formula, symmetry, system, expt., functional, remark, result
rhombohedral lanthanum aluminum oxide, "R-3c, no. 167", "complex formed by nitrogen on the oxygen site and an aluminum vacancy, most favourable atomic arrangement for each defect charge", -, DD-r2SCAN, "rough, as the host's stress is far from linear; the pair may not be bound; the supercell may bias an open shell's anisotropy; not checked against measurements", "P_min (q = -3, EF at VBM), lowest principal value of the elastic dipole tensor Pij (P > 0 for expansion) 10.5 eV; intermediate principal value of the elastic dipole tensor (positive = expansive) for charge state -3, Fermi level at the VBM 15.6 eV; largest eigenvalue of the defect force-dipole tensor at charge -3, with the Fermi level at the valence band edge (positive when the defect expands the lattice) 18.2 eV"
HZO, "Pc, no. 7", "complex formed by carbon on the oxygen site and nitrogen on the oxygen site, polar orthorhombic phase, Hf and Zr in alternate (001) planes, charge +3, at a 4-fold site of O and a 3-fold site of O, C1 symmetry, atom: the defect's C, with 1 N, 1 O, 2 Hf and 1 Zr as neighbours", -, DFT (r2SCAN), the structure may be metastable in r2SCAN, largest principal self-force constant with all other atoms frozen 52.6 eV/Å²; intermediate principal value of the onsite force-constant tensor Φii (all other atoms clamped) 35.4 eV/Å²; on-site force constant along the softest direction (all other atoms fixed) 8.72 eV/Å²
sinoite (disilicon dinitride oxide), -, "complex formed by fluorine on the oxygen site and phosphorus on the silicon site, charge -1, spin 1/2, about C1 symmetry, nucleus: P with 3 N at 1.74 to 2.13 Å and 1 Si at 2.49 Å, part of the defect and with the most spin", -, hybrid DFT (HSE06), this charge is never the stable one; the isotropic part lacks core polarization, ³¹P A-tensor principal component of least magnitude 43.1 MHz; middle principal phosphorus-31 HFC value by magnitude 74.1 MHz; largest-magnitude principal value of the ³¹P hyperfine tensor 607 MHz
cubic calcium fluoride, "Fm-3m, no. 225", "complex formed by oxygen on the fluorine site and yttrium on the calcium site, most favourable atomic arrangement for each defect charge", -, DFT (r2SCAN), not checked against measurements, "elastic dipole P at charge 0, with Pij = P δij (positive for expansion of the host) 0.4 eV"
amorphous In-Ga oxide (In:Ga = 1:2), -, "O atom (bonded to 2 In and 2 Ga at 1.97 to 2.25 Å), defect-free, quenched sample 7", -, LAK on r2SCAN geometries, such values missed their lab check; a learned potential made the glass, ¹⁷O QCC (C_Q) -2.02 MHz
H_O-doped TiO2 anatase (I41/amd) at 0.781% O-site occupancy (4.6×10^20 cm^-3), -, "periodic dopants in the neutral charge state, lattice vectors of the r2SCAN-relaxed undoped host, spin-orbit effects omitted", -, TASK on r2SCAN geometries, not checked against measurements, Fermi level relative to the conduction band minimum of the undoped host at the same electron concentration with a jellium background 0.201 eV
bare rutile SnO2(110), -, "ordered monolayer of the phosphonic acid C4H11O3P (R-PO(OH)2 → RPO3H* + H*, R = butyl, H* on a surface anion), 2.33 molecules per nm², 1 per cell", -, optB88-vdW on rev-vdW-DF2 geometries, "not checked against measurements; sensitive to the slab's thickness; protons moved, so the layer isn't quite the equation's product", "ΔE_rxn per molecule (vs uncoated surface + gas, negative if favourable) -4.23 eV"
orthorhombic silicon carbodiimide nitride, "Aea2, no. 41", "erbium on the carbon site, Δμi = 0 for all elements, relative to the elemental phases", -, rev-vdW-DF2 with HSE06 band edges, not converged with the cell's size; the guest's 4f shell is frozen; not checked against measurements, defect formation energy E^f for a mid-gap Fermi level 0.43 eV; defect charge state q (EF at midgap) -1 e
hexagonal titanium silicocarbide, "P63/mmc, no. 194", interstitial silver, -, optB86b-vdW on r2SCAN geometries, not checked against measurements, Ag defect formation energy (reference: elemental bulk Ag) 2.30 eV
Cl_O defect in a-In-Ga-Zn-O with a cation ratio of In:Ga:Zn = 5:1:6, -, "O site, original bond lengths 1.87 Å (Ga) and 2.02, 2.10, 2.14 Å (Zn)", -, DFT (r2SCAN), a learned potential made the glass; not checked against measurements; one site in one model; one of its charges may have a lower form; may include the glass's own relaxation; includes a lasting rearrangement of the glass; in a larger cell the conduction band may take its electrons, (-/+) transition level below the conduction band -1.21 eV
4H-silicon carbide, "P63mc, no. 186", "complex formed by a silicon-on-carbon antisite defect and titanium on the silicon site, 4H polytype, charge +1, spin 1/2, on the quasi-cubic site of C and the quasi-cubic site of Si, about C3v symmetry, nucleus: Ti with 4 C at 1.97 to 2.16 Å and 4 Si at 2.49 to 2.57 Å, part of the defect, 2.49 Å from the atom with the most spin", -, r2SCAN on HSE06 geometries, -, spin-up minus spin-down electron count in the atom's Voronoi cell 0.192 electrons
Ir(acac)3 on Ir(211) with 5.5 preadsorbed H atoms per nm², -, "1.82 nm² cell, acac: acetylacetonate", -, optB88-vdW//rev-vdW-DF2, the same calculation in rev-vdW-DF2 missed its lab check on clean surfaces, adsorption energy E_ads (negative = bound) -2.01 eV; ΔE_ads relative to the clean surface (positive = weaker adsorption) 1.31 eV
silicon, -, "complex formed by a gold substitutional and interstitial iron, charge -1, spin 2, about Cs symmetry, nucleus: Si with 3 Si at 2.33 to 2.34 Å, 1 Au at 2.41 Å and 1 Fe at 2.88 Å, 2.88 Å from the atom with the most spin", -, DD-PBE0 on HSE06 geometries, the ground state is unsure, spin-up minus spin-down electron count in the atom's Voronoi cell 0.062 electrons
TaN, Fm-3m, "free-standing 0.42 nm diameter [111] nanowire, 10 atoms per repeat, as Ta5N5", "undoped TaN (NaCl type, Fm-3m): band gap 0 eV (a metal, no gap)", PBEsol + non-self-consistent spin-orbit coupling on rescaled r2SCAN geometries, -, calculated Eg 0.39 eV
pristine TiN(100), -, "ordered monolayer of the carboxylic acid C12H22O2 (R-COOH → RCOO* + ½ H2, R = undec-10-enyl)", -, optB88-vdW on rev-vdW-DF2 geometries, "not checked against measurements; a small difference, which magnifies errors", "ΔE per added molecule (3.20 → 3.74 molecules/nm², ΔE < 0 favorable) -4.6 eV; ΔE per added molecule (3.74 → 4.48 molecules/nm², ΔE < 0 favorable) -3.8 eV"
cadmium telluride, -, "complex formed by interstitial hydrogen and interstitial hydrogen, charge 0, D2d symmetry, local vibrational mode: the 3rd highest of 5, mainly a rattling of the whole H2 molecule", -, DFT (r2SCAN), -, harmonic frequency ω 438 cm-1; harmonic frequency calculated in the 64-atom host supercell with one k-point 439 cm-1; harmonic vibrational frequency of the doubly deuterated defect (both H → D) 311 cm-1
monoclinic hafnium dioxide, -, "silver on the hafnium site, charge -2, spin 1/2, about C1 symmetry, nucleus: Ag with 4 O at 2.06 to 2.23 Å, part of the defect and with the most spin", -, hybrid DFT (HSE06), "transition-metal guests' couplings missed their lab check; the orbital term is left out, and may be large", isotropic hyperfine coupling constant of ¹⁰⁷Ag 120 MHz; anisotropic ¹⁰⁷Ag hyperfine constant b (A∥ = a + 2b) 35.7 MHz
second transition state in the aqueous oxidation of the Si-H bond of SiH2(NH2)-H (a cluster model of hydrogen-rich nitride or polysilazane) by HO2⁻, -, "3 further explicit waters, etchant at 1 mol/L, multistep oxidation; at this point: H transfer", -, ωB97M-V/SMD//B3LYP-D4, -, WBI(Si–H_leaving) 0.88; partial charge on the central Si from IAO population analysis 0.97 e; IAO partial charge of the leaving hydrogen atom -0.23 e
(10-11)[1-210] symmetric tilt boundary in hexagonal close-packed Ru, -, "uniaxial tension normal to the boundary at 0 K, in-plane lattice fixed, 28-site bicrystal, narrowest width 2.7 Å, boundary spacing 14 Å", -, DFT-PBEsol, not checked against measurements, "(σ_max − σ_max,bulk)/σ_max,bulk, bulk pulled the same way in its primitive cell -15.5 %"
amorphous Ga-Zn-O with Ga:Zn = 1:5, -, "O atom (bonded to 1 Ga and 3 Zn at 1.95 to 2.02 Å), sample 3, generated by quenching, no defect introduced", -, r2SCAN with semicore states, such values missed their lab check; a learned potential made the glass, ¹⁷O QCC (C_Q) -1.42 MHz
reaction of In(CH3)2(NH2) with NH3 to form In(CH3)(NH2)2 and CH4 in the gas phase, -, -, -, ωB97M-V//ωB97X-D3(BJ), this method missed its lab check on activation energies, "enthalpy of activation at 298 K (singlet pathway, from separated reactants) 90.9 kJ/mol"
polar orthorhombic (Pca21) ZrO2, -, "clamped to the polar phase's (011) plane at -1% biaxial strain, in its own lowest orientation", -, r2SCAN+rVV10, -, average Bader charge per Zr atom 2.69 e; average Bader charge per O atom -1.34 e
rhombohedral InGaZnO4 (R3m) with Mn substituting for 11.1% of the Zn (1.4×10²¹ dopants per cm³), -, "host crystal with unmixed Ga and Zn layers at its undoped r2SCAN lattice constants, regularly spaced neutral dopants, without spin-orbit effects", -, TASK on r2SCAN geometries, not checked against measurements; the valence band edge is ill-defined, "calculated ⟨EIB⟩ − EV of the lowest majority-spin gap impurity band 0.27 eV; calculated EIB,bottom − EV for the lowest majority-spin impurity band in the gap 0.24 eV; calculated top of the lowest majority-spin impurity band in the gap above the valence band edge 0.30 eV; lowest in-gap impurity-band filling (majority spin) 100 %; share on Mn of the lowest majority-spin impurity band in the gap 68 %; share on Mn's neighbours of the lowest majority-spin impurity band in the gap 17 %"
P substituting for Ir at the coincidence interface of IrAl(110) with O-terminated α-quartz SiO2(0001), -, "substituting on the most compressed Ir site, one solute atom per 1.27 nm², matched at 10:6 surface cells, rotated by 0°, SiO2 strained by 1.4% and -0.6%", -, DFT (r2SCAN), "not checked against measurements; an idealized interface, with no sites tried inside the SiO2; the partner has distorted; the host has moments that may be an artifact", "solute binding energy relative to a substitutional site in bulk IrAl, negative if bound -2.88 eV"
SiHCl2 on Ni/Si-terminated NiSi(111) with 6.9 preadsorbed Cl atoms/nm², -, cell cross-section 1.16 nm^2, -, rev-vdW-DF2, -, shortest adsorbate-to-substrate Si–Ni bond distance 2.22 Å; d_min(Si_ads-Si_surf) 2.58 Å; shortest adsorbate-to-substrate H–Si bond distance 1.70 Å; Cl–Si bond distance in the adsorbate 2.06 Å; Si–H bond distance in the adsorbate 1.68 Å
reaction Al(N(CH3)2)(Me-amd)* → Al(N(CH3)2)* + Me-amd* on Al/Cu-terminated η2-CuAl(001) (axes b < c < a), -, "Me-amd: N,N'-dimethylacetamidinate", -, harmonic transition-state theory on rev-vdW-DF2, this method missed its lab check on barriers; the saddle has no imaginary mode on a rigid slab; DFT didn't follow the whole path, "base-10 logarithm of the forward reaction rate constant in s⁻¹ at 200 °C 0.1; base-10 logarithm of the forward reaction rate constant in s⁻¹ at 300 °C 2.2; base-10 logarithm of the forward reaction rate constant in s⁻¹ at 400 °C 3.7; log10 of the reverse rate constant in s⁻¹ at 300 °C, per site at unit coverages 0.2"
reaction Ni(CH2CHCH2)Cp(g) + 3 SiH4(g) → NiSi2(s) + CpH(g) + SiH3CH2CHCH2(g) + 4 H2(g), -, -, -, ωB97M(2) with measured sublimation enthalpies and rev-vdW-DF2's formation energy of the solid, the same calculation in ωB97M-V missed its lab check, heat of reaction at 298 K (ΔH) -0.82 eV
elementary step CH3NC(CH3)O* + O* → CH3C(O)NCH2* + OH* on Ni(111), -, -, -, rev-vdW-DF2, this method missed its lab check; the program warned about an electronic state, activation barrier from reactants adsorbed at infinite separation 1.40 eV
amorphous InGaZnO4 (a-InGaZnO4), -, "O atom (bonded to 1 In, 1 Ga and 1 Zn; 3.04 Å from the defect) at an O vacancy with one H 4.2 Å away (charge -1; as H on metal; the missing O was bonded to 2 In, 1 Ga and 1 Zn; the metals nearest to the vacant site are In at 1.6 Å, In at 2.0 Å, Zn at 2.2 Å, Ga at 3.3 Å and Ga at 3.4 Å)", -, DFT (r2SCAN), "not checked against measurements; a learned potential made the glass; metals trap two of the electrons, and in HSE06 such forms are almost never as stable as charge +1; without the cell's charged background, about 0.2 eV higher per unit of positive charge; with the core hole its sign may differ", O 1s XPS binding energy shift (initial-state approximation) referenced to the mean of all O sites in the defect-free film 0.22 eV; defect-induced initial-state shift in the O 1s binding energy of the same atom 0.15 eV
"fluorinated wurtzite ZnO(10-10), with 11.9 F per nm²", -, "surface Zn atom (bonded to 2 F and 3 O; 1.3 Å below the adsorbate-free surface's top heavy atom) beside reacted XeF2 (split into FXe (on O) and F (on Zn)), coverage 0.75 per nm²", -, PBEsol ΔSCF on r2SCAN+rVV10 geometries, "its lab check passed, but had no case like this; the surface is metastable, as it has a lower form; other products may be lower", Zn 2p3/2 BE shift from the substrate signal 0.43 eV
amorphous Ga-Zn-O with Ga:Zn = 5:1, -, "O atom (neighbours Ga at 1.85 Å (which has 4 O), Ga at 1.86 Å (3 O), Ga at 1.89 Å (4 O); 2.87 Å from the defect) at an O vacancy holding one H (charge 0; as H on metal; the missing O was bonded to 3 Ga; nearest metals Ga at 1.6 Å, Ga at 1.7 Å, Ga at 2.3 Å, Ga at 3.3 Å and Ga at 3.4 Å)", -, LAK on r2SCAN geometries, not checked against measurements; a learned potential made the glass; this form is never the stable one in HSE06, isotropic ¹⁷O hyperfine constant a_iso -50.3 MHz; smallest-magnitude principal value of the ¹⁷O hyperfine tensor -45.1 MHz; ¹⁷O hyperfine principal value (intermediate in magnitude) -45.1 MHz; largest-magnitude principal value of the ¹⁷O hyperfine tensor -60.6 MHz
gaseous In(NH2)(NHtBu)2⁻, -, "doublet, anion of: amidobis(tert-butylamido)indium", -, ωB97X-D3(BJ), -, E_ZPE 8.145 eV